First-principles data

formula & symmetry & case & functional & remark & result \\
\hline
alpha-AgGaO2 & R-3m & Sb substituting for Ag, 1 in 7 & PET-OMat-S (machine-learned potential) & - & substitution energy E$_{sub}$ 0.33 eV \\
hexagonal gallium telluride & - & Na$_{\mathrm{Te}}$ center, 1 of 16 replaced & HSE06+D3(BJ) & doubtful: it includes the strain energy of another functional's geometry & substitution energy E$_{sub}$ 1.78 eV \\
AgCu2Zn3 & P4/mmm & - & r²SCAN+SOC & - & formation energy -0.08 eV atom⁻¹ \\
InIr$_{4}$Y$_{5}$ & #123 & - & PET-OMAD-S (machine-learned potential) & - & lowest optical phonon frequency at Γ (imaginary shown as negative) 38.82 cm^-1 \\
SnI$_{2}$O$_{6}$F$_{2}$ & - & Cl$_{\mathrm{O}}$ center (site 1 of 3) in a sheet, 1 of 18 replaced & r²SCAN & doubtful & CBM depth below vacuum 5.38 eV \\
A15 IrNb$_{3}$ & - & Sb$_{\mathrm{Ir}}$ center, doped with 25% antimony & HSE & - & N(E) within ~0.4 eV of E$_{F}$ 0.732 states/eV per atom \\
La2BiO2 & I4/mmm & B substituting for O, 25% B & r²SCAN & - & cell parameter along the c axis 12.55 Å; ⟨d⟩ from the doped site to its 4 NNs 2.587 Å; change in cell volume per atom -0.535 % \\
(101) InAgBa$_{4}$ surface & #123 & 15.9 Å thick & GGA-PBEsol & - & work function 2.28 eV \\
Y2Rh2Zn & C2/c & (010) surface, 10.6 Å film & r²SCAN & - & work function 3.29 eV \\
(100) Al$_{4}$Zn$_{4}$Ag$_{3}$ surface & #2 & 14.1 Å thick & r²SCAN+SOC & - & N(E) within ~0.2 eV of E$_{F}$ 0.279 states/eV per atom \\
Y2Au4Zn5 & Fmmm & neutral Zn vacancy (site 1 of 3), 33-atom cell & r²SCAN & - & average outward breathing displacement of the defect's nearest neighbours -0.064 Å; max. displacement of host atoms 0.082 Å \\
(010) AlGa$_{4}$AsSb$_{4}$ surface & #8 & 8.5 Å thick & GGA-PBEsol & - & CBM depth below vacuum 4.04 eV \\
Al$_{3}$NiRhPt & #139 & - & r²SCAN & - & N(E) within ~0.4 eV of E$_{F}$ 0.365 states/eV per atom; isotropic shear modulus μ (Hill approximation) 85.42 GPa; Young's modulus (Voigt–Reuss–Hill average) 224.1 GPa; isotropic Poisson ratio (VRH) 0.312; polycrystalline longitudinal sound velocity 5.816 km s⁻¹; polycrystalline transverse sound velocity 3.040 km s⁻¹ \\
(11$\bar{2}$0) SrBaLi$_{2}$Sb$_{2}$ surface & #164 & 7.2 Å thick & HSE & - & specific surface energy 0.66 J m-2 \\
WNi6Ga & P4/mmm & - & r²SCAN+SOC & - & N(E) within ~0.4 eV of E$_{F}$ 0.691 states/eV per atom \\
Al$_{3}$Ru$_{2}$ & #139 & Cd$_{\mathrm{Ru}}$ center, 1 of 10 replaced & r²SCAN & - & N(E) within ~0.4 eV of E$_{F}$ 0.256 states/eV per atom \\
Y2Sc3AlN6 & C2 & neutral Al vacancy, 48-atom cell & r²SCAN+D3(BJ) & doubtful: the moment doesn't fit the electron count, so bands are partly filled on this k-mesh & calculated width of the largest electronic gap close to E$_{F}$ 1.002 eV; calculated HOMO-LUMO gap 0.000 eV \\
HfNH & F-43m & - & r²SCAN & - & formation energy -1.40 eV atom⁻¹ \\
Cu$_{5}$ZrSc$_{4}$ & #123 & Zr$_{\mathrm{Sc}}^{0}$ center (site 1 of 2), supercell of 40 atoms & r²SCAN & - & N(E) within ~0.4 eV of E$_{F}$ 0.782 states/eV per atom \\
Re2SSeTe2 & P-1 & sheet, 3 layers & HSE06+D3(BJ) & - & CBM depth below vacuum 3.93 eV \\
Al$_{2}$Zn$_{2}$La & #139 & Ge$_{\mathrm{Al}}$ center, 1 of 10 replaced & AM05 & - & N(E) within ~0.4 eV of E$_{F}$ 0.300 states/eV per atom \\
CsLiSnCl6 & P312 & (11-20) surface, 6.5 Å film & HSE & - & ionization potential (IP) 8.29 eV \\
delta-SnAu & #194 & Fe$_{\mathrm{Au}}$ center, 1 of 16 replaced & HSE & doubtful: it includes the strain energy of another functional's geometry & substitution energy E$_{sub}$ 0.61 eV \\
HgSn$_{5}$Se$_{6}$ & #12 & - & optPBE-vdW & - & N(E) within ~0.4 eV of E$_{F}$ 0.270 states/eV per atom \\
Sb$_{6}$S$_{4}$Te$_{5}$ & #12 & 2D sheet, 1L & r²SCAN+D3(BJ) & - & cleavage energy 0.31 J m-2 \\
Sc6InN7 & I4/mmm & - & CAM-B3LYP & - & calculated width of the largest electronic gap close to E$_{F}$ 3.959 eV; calculated HOMO-LUMO gap 3.959 eV \\
(100) Ag$_{2}$BaSiSe$_{2}$Te$_{2}$ surface & #5 & 14.7 Å thick & r²SCAN & doubtful: the cells may differ in a second way, such as a distortion that only some of them made, so their differences needn't come from the stated change & CBM depth below vacuum 3.87 eV \\
(001) AgCa$_{2}$N surface & #63 & 14.6 Å thick & GGA-PBEsol & - & ⟨d$_{NN}$⟩ 2.477 Å; slab thickness between the outermost nuclei 12.25 Å; shortest nearest-neighbor distance 2.336 Å \\
Ir2PdZn4 & I4/mmm & neutral Pd interstitial, 28-atom cell & HSE & - & N(E) within ~0.4 eV of E$_{F}$ 0.169 states/eV per atom \\
Hg$_{2}$CdTe$_{3}$ & #22 & Li$_{\mathrm{Hg}}$ center, 1 of 10 replaced & BEEF-vdW & - & N(E) within ~0.4 eV of E$_{F}$ 0.349 states/eV per atom \\
(010) Pt$_{3}$S$_{4}$Te$_{2}$ surface & #12 & 11.3 Å thick & GGA-PBEsol & - & calculated energy gap 0.00 eV \\
MoPAs & C2/m & (110) surface, 11.8 Å film & LDA & - & N(E) within ~0.2 eV of E$_{F}$ 0.503 states/eV per atom \\